| crystal | system | theory | total magnetic moment per atom [μB/atom] |
|---|---|---|---|
| Ruddlesden-Popper Sr2MnO4 | uniaxial strain ∥ [110]: -2% | r2SCAN meta-GGA | 0.00 |